Relaxed structures from a DFT study of randomly placed Mo atoms on W sites in W (Im-3m); 6.0 per 100 lattice sites

They can include metastable forms, forms that only their symmetry keeps from distorting, and reference structures, such as a clean host or a free molecule. Many lattices were held, and may come from another functional. Learned potentials proposed many of the starting structures, and made any amorphous part.

A periodic cell (12 Mo and 188 W atoms), relaxed in PBEsol with the lattice free:
200
Lattice="-3.1385 -6.2794 -12.5651 3.1381 -12.5582 6.2824 -14.1489 -1.5728 4.7199" pbc="T T T"
W -4.713 -7.848 -10.994
W -6.283 -9.422 -9.422
W -3.141 -9.42 -9.426
W -6.286 -6.279 -9.422
W -3.14 -6.28 -9.424
W -1.572 -14.13 -7.857
W -7.855 -10.99 -7.851
W -1.571 -10.989 -7.855
W -4.714 -7.852 -7.853
W -1.57 -7.85 -7.854
W -7.857 -7.849 -7.851
W -4.714 -4.712 -7.851
W -4.714 -10.991 -7.849
W -14.145 -7.851 -7.846
W -11.002 -7.851 -7.849
W -6.286 -15.699 -6.281
W -3.146 -15.7 -6.278
W -12.574 -12.559 -6.277
W -9.428 -12.562 -6.28
W -6.286 -12.563 -6.281
W -3.143 -12.561 -6.282
W -15.718 -9.424 -6.278
W -12.575 -9.423 -6.278
W -9.429 -9.421 -6.279
W -6.286 -9.421 -6.279
W -3.142 -9.42 -6.281
W -12.572 -6.281 -6.276
W -9.43 -6.28 -6.279
W -6.285 -6.28 -6.279
W -3.142 -6.281 -6.281
W -7.861 -17.269 -4.711
Mo -4.717 -17.268 -4.709
W -1.573 -17.267 -4.709
W -14.148 -14.131 -4.707
W -11.003 -14.13 -4.708
W -7.859 -14.131 -4.707
W -4.716 -14.128 -4.709
W -1.574 -14.129 -4.712
W -14.146 -10.991 -4.704
W -11.002 -10.993 -4.708
W -7.859 -10.991 -4.709
W -4.715 -10.99 -4.708
W -1.571 -10.99 -4.71
W -14.145 -7.852 -4.706
W -11.003 -7.854 -4.708
W -7.86 -7.85 -4.708
W -4.714 -7.849 -4.708
W -1.571 -7.848 -4.71
W -7.856 -4.71 -4.707
W -4.712 -4.709 -4.709
W -1.572 -4.708 -4.714
W -9.435 -18.84 -3.138
W -6.289 -18.839 -3.139
W -12.577 -15.702 -3.136
W -9.433 -15.701 -3.138
W -6.288 -15.702 -3.139
W -3.145 -15.698 -3.137
W -0.004 -15.696 -3.139
W -12.575 -12.561 -3.135
W -9.431 -12.56 -3.135
W -6.289 -12.559 -3.136
W -3.142 -12.561 -3.137
W -0.001 -12.56 -3.141
W -12.573 -9.421 -3.134
W -9.431 -9.42 -3.137
W -6.289 -9.419 -3.136
W -3.142 -9.42 -3.139
W 0.001 -9.419 -3.141
W -15.719 -6.281 -3.135
W -12.571 -6.281 -3.136
W -9.432 -6.28 -3.139
W -6.288 -6.28 -3.136
W -3.142 -6.278 -3.139
W -6.286 -3.14 -3.138
W -3.142 -3.141 -3.139
W -14.151 -17.271 -1.564
W -11.006 -17.27 -1.564
W -7.861 -17.271 -1.569
W -4.718 -17.268 -1.565
W -14.149 -14.132 -1.565
W -11.005 -14.131 -1.564
W -7.861 -14.132 -1.565
W -4.719 -14.131 -1.567
Mo -1.573 -14.129 -1.569
W -14.148 -10.991 -1.562
W -11.003 -10.989 -1.564
W -7.862 -10.989 -1.565
W -4.715 -10.99 -1.567
W -1.57 -10.99 -1.568
W -14.147 -7.851 -1.564
W -11.001 -7.85 -1.564
W -7.863 -7.85 -1.565
W -4.714 -7.848 -1.568
W -1.571 -7.848 -1.569
W -14.146 -4.711 -1.565
W -11.002 -4.712 -1.564
W -7.863 -4.712 -1.566
W -4.716 -4.71 -1.566
Mo -1.571 -4.708 -1.57
W -1.572 -1.568 -1.569
W -12.579 -18.84 0.009
W -12.579 -15.701 0.008
W -9.433 -15.703 0.007
W -6.291 -15.701 0.005
W -3.144 -15.697 0.002
W -0.004 -15.697 -0.001
W -12.576 -12.561 0.007
W -9.433 -12.562 0.005
W -6.291 -12.559 0.004
W -3.144 -12.56 0.002
Mo -0.001 -12.558 0.002
W -12.577 -9.42 0.007
Mo -9.432 -9.421 0.005
W -6.287 -9.418 0.004
W -3.141 -9.42 0.003
W -0.001 -9.417 -0.001
W -12.577 -6.283 0.007
Mo -9.432 -6.28 0.005
W -6.288 -6.281 0.004
W -3.14 -6.277 0.002
W -0.002 -6.275 0
W -9.433 -3.138 0.005
W -6.29 -3.142 0.004
W -3.143 -3.143 0.002
W -0.005 -3.142 0
W -0.002 0 -0.001
W -11.008 -17.27 1.578
Mo -7.863 -17.27 1.575
W -11.005 -14.132 1.578
W -7.862 -14.129 1.576
W -4.719 -14.129 1.574
W -1.573 -14.128 1.573
W 1.568 -14.126 1.57
W -11.004 -10.99 1.576
W -7.862 -10.986 1.574
W -4.717 -10.989 1.574
W -1.573 -10.99 1.57
W 1.564 -10.989 1.57
W -1.573 -7.851 1.573
W -14.149 -7.849 1.58
W -11.002 -7.85 1.574
W -7.863 -7.849 1.574
W -4.716 -7.849 1.572
W -14.15 -4.713 1.58
W -11.004 -4.713 1.575
W -7.864 -4.713 1.575
W -4.718 -4.713 1.574
Mo -1.574 -4.71 1.574
W -7.861 -1.571 1.575
W -4.716 -1.574 1.573
W -9.432 -15.701 3.147
W -6.293 -15.7 3.146
W -12.578 -12.563 3.15
W -9.434 -12.559 3.145
W -6.292 -12.558 3.145
W -3.145 -12.558 3.144
W -0.004 -12.559 3.144
W -12.577 -9.419 3.148
W -9.434 -9.42 3.148
W -6.292 -9.418 3.145
W -3.148 -9.419 3.144
Mo -0.004 -9.42 3.141
W -12.574 -6.281 3.148
W -9.434 -6.281 3.148
W -6.29 -6.283 3.145
W -3.145 -6.281 3.144
W -0.004 -6.276 3.139
W -12.577 -3.145 3.148
W -9.436 -3.144 3.146
W -6.29 -3.143 3.145
W -12.578 -15.698 3.151
W -11.004 -14.129 4.72
W -7.864 -14.129 4.717
W -4.72 -14.129 4.716
W -1.576 -14.129 4.717
W -11.008 -10.994 4.72
W -7.865 -10.99 4.717
W -4.719 -10.99 4.716
W -1.576 -10.987 4.711
W 1.565 -10.986 4.711
W -11.008 -7.853 4.719
Mo -4.718 -7.851 4.715
W -1.573 -7.851 4.712
W -7.865 -7.85 4.716
Mo -11.007 -4.712 4.718
W -7.861 -4.713 4.716
W -9.436 -15.703 6.289
Mo -9.437 -12.561 6.289
W -6.292 -12.559 6.287
W -3.146 -12.558 6.286
W -0.007 -12.557 6.286
W -12.582 -9.423 6.29
W -9.437 -9.42 6.289
W -6.292 -9.42 6.284
W -12.578 -6.28 6.287
W -11.011 -14.129 7.859
W -7.869 -14.13 7.858
W -11.008 -10.993 7.858
W -7.867 -10.992 7.857
W -9.439 -12.561 9.431

A periodic cell (12 Mo and 188 W atoms), relaxed in PBEsol with the lattice free:
200
Lattice="0.0037 -6.2706 -12.5609 -12.5751 -6.2805 3.1489 -6.2873 12.5644 -6.2902" pbc="T T T"
W -7.857 4.725 -17.281
W -12.57 3.154 -15.709
W -9.432 3.153 -15.708
W -6.285 3.152 -15.708
W -6.285 6.292 -15.71
W -17.287 -1.557 -14.133
W -14.144 -1.557 -14.134
W -11.001 -1.557 -14.133
W -7.856 -1.56 -14.133
W -4.713 -1.559 -14.134
W -17.287 1.581 -14.134
W -14.143 1.581 -14.137
W -11.002 1.582 -14.136
W -7.858 1.582 -14.136
W -4.713 1.581 -14.137
W -11 4.722 -14.136
W -7.858 4.721 -14.138
W -4.713 4.721 -14.139
W -15.716 -3.129 -12.561
W -12.572 -3.129 -12.563
W -9.428 -3.132 -12.563
W -6.285 -3.132 -12.563
W -3.142 -3.133 -12.565
W -15.715 0.01 -12.564
W -12.573 0.011 -12.561
W -9.43 0.01 -12.564
W -6.285 0.01 -12.564
W -3.141 0.009 -12.566
W -15.715 3.149 -12.565
W -12.573 3.149 -12.565
W -9.43 3.15 -12.565
W -6.286 3.15 -12.566
W -9.429 6.291 -12.566
W -6.285 6.291 -12.566
W -14.142 -7.843 -10.988
W -10.999 -7.841 -10.987
W -7.855 -7.84 -10.99
Mo -4.712 -7.839 -10.989
W -14.143 -4.702 -10.99
W -11 -4.701 -10.99
W -7.854 -4.704 -10.992
W -4.714 -4.702 -10.991
W -1.57 -4.703 -10.994
W -14.145 -1.56 -10.99
W -11.001 -1.562 -10.991
W -7.856 -1.562 -10.992
W -4.713 -1.562 -10.994
W -1.568 -1.564 -10.996
W -17.289 1.58 -10.991
W -14.146 1.579 -10.991
W -11.002 1.579 -10.992
W -7.857 1.579 -10.993
W -4.713 1.578 -10.994
W -14.145 4.718 -10.993
W -11.001 4.719 -10.994
W -7.856 4.72 -10.995
W -4.714 4.717 -10.997
W -7.858 7.859 -10.997
W -12.57 -9.414 -9.417
W -9.426 -9.415 -9.419
W -12.572 -6.273 -9.418
W -9.427 -6.272 -9.417
W -6.283 -6.272 -9.418
W -3.143 -6.273 -9.421
W -15.717 -3.133 -9.419
W -12.573 -3.133 -9.419
W -9.428 -3.134 -9.42
W -6.284 -3.134 -9.421
W -3.142 -3.134 -9.423
W -15.718 0.009 -9.42
W -12.573 0.007 -9.42
W -9.429 0.007 -9.422
W -6.285 0.007 -9.422
W -3.14 0.007 -9.423
W -15.718 3.149 -9.419
W -12.574 3.149 -9.421
W -9.431 3.148 -9.423
W -6.285 3.148 -9.424
W -3.143 3.147 -9.425
W -12.572 6.29 -9.424
W -9.431 6.288 -9.425
W -6.286 6.287 -9.427
W -6.285 9.425 -9.431
W -4.713 -1.564 -7.851
W -1.568 -1.565 -7.851
W -11.001 1.576 -7.851
W -7.857 1.577 -7.852
W -4.714 1.576 -7.854
W -17.29 4.718 -7.85
W -14.146 4.718 -7.851
W -11.004 4.717 -7.852
W -7.859 4.717 -7.855
Mo -4.715 4.716 -7.856
W -11.001 7.858 -7.855
W -7.858 7.857 -7.859
W -4.715 7.855 -7.858
W -11 -7.844 -7.846
W -7.856 -7.844 -7.847
W -14.145 -4.703 -7.846
W -11 -4.704 -7.847
W -7.856 -4.703 -7.847
W -4.713 -4.704 -7.848
W -1.569 -4.704 -7.849
W -14.147 -1.563 -7.848
W -11 -1.564 -7.85
W -7.857 -1.564 -7.849
Mo -17.289 1.576 -7.849
W -14.146 1.576 -7.85
W -12.572 -9.414 -6.273
W -12.572 -6.274 -6.277
W -9.429 -6.274 -6.275
W -6.285 -6.273 -6.275
W -12.572 -3.134 -6.277
W -9.429 -3.133 -6.276
W -6.285 -3.133 -6.276
W -3.14 -3.133 -6.279
W 0.002 -3.135 -6.277
W -15.72 0.006 -6.279
W -12.572 0.004 -6.278
W -9.429 0.006 -6.281
W -6.286 0.005 -6.28
W -3.14 0.005 -6.28
W -15.717 3.148 -6.281
W -12.574 3.145 -6.279
W -9.433 3.146 -6.28
W -6.287 3.146 -6.284
W -3.143 3.145 -6.285
W -15.717 6.287 -6.28
Mo -12.573 6.285 -6.283
W -9.431 6.286 -6.284
W -6.287 6.284 -6.287
W -9.433 9.426 -6.286
W -6.289 9.426 -6.291
W -11 -7.846 -4.703
W -14.145 -4.703 -4.704
W -11.001 -4.705 -4.705
W -7.858 -4.704 -4.705
W -4.714 -4.703 -4.705
W -14.145 -1.566 -4.707
W -10.999 -1.565 -4.707
W -7.858 -1.564 -4.705
W -4.713 -1.565 -4.708
W -1.569 -1.565 -4.707
W -14.148 1.572 -4.71
W -11.002 1.571 -4.708
W -7.859 1.574 -4.709
W -4.715 1.575 -4.714
W -17.291 4.715 -4.714
W -14.146 4.716 -4.712
W -11.005 4.716 -4.712
W -7.858 4.713 -4.714
W -4.717 4.712 -4.713
W -14.142 7.854 -4.714
W -11.004 7.852 -4.714
W -7.86 7.855 -4.717
W -4.717 7.852 -4.718
W -12.574 -6.276 -3.134
W -9.429 -6.276 -3.132
W -12.571 -3.136 -3.134
W -9.43 -3.135 -3.132
W -6.287 -3.135 -3.134
Mo -3.142 -3.135 -3.137
W -15.721 0.001 -3.139
W -12.573 0.001 -3.137
Mo -9.429 0.003 -3.137
W -6.284 0.004 -3.139
W -3.144 0.004 -3.14
W -15.718 3.145 -3.142
W -12.575 3.142 -3.142
W -9.433 3.144 -3.141
W -6.288 3.139 -3.14
W -3.144 3.14 -3.142
W -15.72 6.284 -3.146
Mo -12.575 6.283 -3.143
W -9.432 6.284 -3.144
W -6.288 6.282 -3.145
W -3.144 6.281 -3.146
W -14.144 -4.706 -1.562
W -11.002 -4.708 -1.563
W -7.858 -4.706 -1.561
W -14.148 -1.569 -1.567
Mo -11.001 -1.568 -1.566
W -7.856 -1.565 -1.565
W -4.714 -1.567 -1.568
W -1.572 -1.567 -1.571
W -14.147 1.57 -1.57
W -11.003 1.571 -1.571
W -7.86 1.568 -1.57
Mo -4.716 1.57 -1.57
W -1.57 1.57 -1.573
Mo -12.575 -6.279 0.007
W -12.571 -3.137 0.003
W -9.429 -3.139 0.004
W -6.284 -3.138 0.005
W -12.574 0 0
W -9.433 0 0.002
Mo -6.287 0.001 0
W -3.144 0 -0.002
W 0 0 -0.003
Mo -11.001 -4.709 1.575

A periodic cell (12 Mo and 188 W atoms), relaxed in PBEsol with the lattice free:
200
Lattice="0.0002 12.5725 6.2863 0.0001 6.2862 -12.5726 -15.691 -0.0002 -0.0001" pbc="T T T"
W -14.124 7.859 -10.998
W -10.984 7.857 -11
W -7.844 7.86 -11.002
W -4.707 7.859 -11.002
W -1.57 7.864 -11
W -12.554 6.285 -9.429
W -9.415 6.286 -9.428
W -6.276 6.287 -9.43
W -3.139 6.289 -9.429
W 0.001 6.284 -9.43
W -12.553 9.431 -9.429
W -9.413 9.429 -9.43
W -6.276 9.43 -9.43
W -3.139 9.432 -9.429
Mo 0 9.431 -9.429
W -12.555 12.572 -9.426
W -3.136 12.569 -9.429
W -14.122 4.712 -7.858
W -10.985 4.713 -7.856
W -7.845 4.716 -7.857
W -4.707 4.716 -7.86
W -1.568 4.713 -7.859
W -14.124 7.86 -7.859
W -10.984 7.857 -7.857
W -7.844 7.858 -7.857
W -4.707 7.86 -7.86
W -1.568 7.86 -7.86
W -14.124 11.001 -7.857
W -10.983 11 -7.857
W -7.846 11.001 -7.859
W -4.707 11.002 -7.855
Mo -1.569 11.002 -7.858
W -14.124 14.142 -7.854
W -10.985 14.144 -7.857
W -7.845 14.143 -7.859
W -4.705 14.141 -7.857
W -1.568 14.142 -7.857
Mo -12.552 3.142 -6.285
W -9.413 3.143 -6.287
W -6.276 3.143 -6.288
W -3.14 3.145 -6.286
W -0.001 3.143 -6.286
W -12.555 6.287 -6.288
W -9.415 6.285 -6.286
Mo -6.275 6.287 -6.287
W -3.137 6.288 -6.289
W 0.001 6.286 -6.288
W -12.554 9.43 -6.286
W -9.413 9.429 -6.285
W -6.277 9.43 -6.285
W -3.136 9.431 -6.289
W -0.002 9.43 -6.288
W -12.551 12.571 -6.285
W -9.414 12.573 -6.286
W -6.278 12.573 -6.284
W -3.135 12.571 -6.286
Mo 0 12.572 -6.287
Mo -12.553 15.713 -6.287
W -9.414 15.714 -6.285
W -6.276 15.715 -6.286
W -3.136 15.713 -6.286
W -0.002 15.715 -6.285
W -14.121 4.713 -4.716
W -10.984 4.713 -4.716
W -7.843 4.717 -4.714
W -4.708 4.718 -4.717
W -1.571 4.716 -4.714
W -14.123 7.859 -4.716
W -10.984 7.857 -4.715
W -7.843 7.855 -4.714
W -4.707 7.857 -4.716
W -1.57 7.858 -4.715
W -14.125 11.003 -4.717
W -10.982 11.001 -4.714
W -7.845 11 -4.713
W -4.705 11.001 -4.713
W -1.568 11.001 -4.715
W -14.122 14.143 -4.718
W -10.983 14.144 -4.714
W -7.848 14.143 -4.713
W -4.707 14.143 -4.715
Mo -1.568 14.143 -4.716
W -14.122 17.284 -4.716
W -10.984 17.286 -4.715
W -7.846 17.287 -4.715
W -4.706 17.286 -4.715
W -1.569 17.288 -4.715
W -12.553 3.144 -3.141
W -9.415 3.144 -3.144
W -6.274 3.146 -3.144
W -3.14 3.146 -3.143
W 0.001 3.144 -3.144
W -15.689 6.286 -3.144
W -12.553 6.285 -3.145
W -9.415 6.284 -3.144
W -6.274 6.286 -3.14
W -3.142 6.287 -3.143
W -12.553 9.43 -3.143
W -9.414 9.427 -3.143
W -6.275 9.427 -3.143
W -3.139 9.428 -3.144
W 0 9.43 -3.142
W -12.553 12.574 -3.144
Mo -9.415 12.573 -3.143
W -6.275 12.572 -3.143
W -3.135 12.574 -3.145
W 0 12.575 -3.143
W -12.552 15.713 -3.143
W -9.416 15.716 -3.142
W -6.277 15.716 -3.142
W -3.137 15.715 -3.145
W 0.002 15.712 -3.146
W -14.122 1.571 -1.571
W -10.984 1.571 -1.571
W -7.844 1.573 -1.571
W -4.708 1.572 -1.571
W -1.571 1.574 -1.571
W -14.12 4.716 -1.57
W -10.986 4.715 -1.57
W -7.844 4.715 -1.57
Mo -4.707 4.715 -1.572
W -1.571 4.716 -1.572
W -14.12 7.857 -1.571
W -10.985 7.856 -1.571
W -7.844 7.855 -1.571
Mo -4.707 7.857 -1.571
W -1.57 7.856 -1.572
W -14.122 11.001 -1.573
W -10.983 11.001 -1.573
W -7.845 10.999 -1.573
W -4.706 11.003 -1.573
W -1.569 11.001 -1.571
W -14.122 14.145 -1.572
W -10.983 14.143 -1.571
W -7.846 14.143 -1.573
W -4.706 14.145 -1.573
W -1.568 14.144 -1.571
W -12.554 -0.001 0.001
W -9.415 -0.001 0
W -6.276 0 -0.002
W -3.137 0.001 0
W 0 0.001 0.001
W -12.554 3.143 0.003
W -9.416 3.143 0
W -6.274 3.146 0
W -3.139 3.146 0.001
W 0.001 3.145 -0.001
Mo -12.554 6.285 0.001
W -9.414 6.286 0
W -6.272 6.285 0
W -3.141 6.285 -0.001
W 0 6.285 0
W -12.552 9.429 -0.002
W -9.415 9.429 -0.001
W -6.276 9.428 -0.002
W -3.139 9.428 -0.001
W 0.001 9.428 0
W -12.551 12.573 -0.001
W -9.415 12.573 0
W -6.277 12.572 -0.001
W -3.138 12.573 0
W 0.001 12.574 0.002
W -14.122 4.715 1.573
W -10.986 4.716 1.571
W -7.844 4.715 1.57
Mo -4.706 4.716 1.572
W -1.569 4.715 1.57
W -14.122 7.856 1.571
W -10.985 7.857 1.571
W -7.843 7.856 1.57
W -4.706 7.856 1.572
W -1.572 7.855 1.57
W -14.121 11.001 1.572
W -10.984 11 1.572
W -7.845 10.999 1.571
W -4.707 11.001 1.571
W -1.569 11 1.571
W -14.12 14.144 1.571
W -10.985 14.144 1.571
W -7.845 14.144 1.572
W -4.707 14.146 1.572
W -1.569 14.145 1.573
W -9.417 6.286 3.142
W -6.275 6.285 3.142
W 0 6.286 3.144
W -12.554 9.427 3.143
W -9.416 9.428 3.143
W -6.275 9.429 3.143
W -3.137 9.428 3.144
W 0.001 9.428 3.145
W -12.553 12.572 3.144
W -9.416 12.572 3.145
W -6.276 12.572 3.143
W -3.139 12.572 3.143
W 0.001 12.572 3.144
W -14.122 10.999 4.717
W -10.985 10.999 4.716
W -7.846 11.001 4.715
W -4.706 10.999 4.715
W -1.569 11.001 4.716
